Simulation summary

AM05 gives Al2Fe2Y (space group I4/mmm, tetragonal) (FM state) (remark: doubtful: it includes the strain energy of another functional's geometry) a ΔHf of -0.19 eV per atom.
Experimentally, Mn2B (I4/mcm) has a formation enthalpy of -91.6 kJ/mol (tetragonal, 298 K). RPA@r2SCAN gives Mn2B (space group I4/mcm, tetragonal) a ΔHf of -0.39 eV per atom.
DFT-PBEsol predicts that AgFeCaSi2 (space group I-4m2, tetragonal) (remark: not the ground state) has a ΔHf of -0.31 eV per atom.
hybrid DFT (HSE06) predicts that In8AuAg3 (space group Ibam, orthorhombic) (remark: doubtful: it includes the strain energy of another functional's geometry) has a ΔHf of -0.09 eV per atom.
DFT-PBEsol predicts that PdRuSc2 (space group Fm-3m, cubic) has a ΔHf of -0.77 eV per atom.
MACE-MPA-0 (machine-learned potential) gives Pd6Au5Ag (space group P2/m) a ΔHf of -0.08 eV per atom.
DFT (LDA) predicts that Al2RhNi (space group Fm-3m, cubic) has a ΔHf of -0.86 eV per atom.
DFT (LDA) predicts that Al2Cu6Ni3Ir (space group P3m1, trigonal) (remark: doubtful: it includes the strain energy of another functional's geometry) has a ΔHf of -0.11 eV per atom.